First-principles data

## WMoSi4 [P2, monoclinic], (001)-plane biaxial strain: -1.6%
PBEsol results
maximum distance from Si to its first-shell neighbors: 2.697 Å
perpendicular strain ε_⊥ along the (001) normal: 0.879 %

## HfTi7Si8 [Pmmm, orthorhombic], -0.8% uniaxial deformation along [010]
PBEsol results
maximum distance from Si to its first-shell neighbors: 2.918 Å
average lateral strain: 0.325 %